Within MACE-MPA-0 (machine-learned potential), Ba$_4$NaCuO$_6$ (No. 12) (remark: doubtful: the cell and its end members may not have kept one structure) is found to have an energy of mixing from Ba2NaO3 and Ba2CuO3 in the Immm structure of -86.46 meV/atom.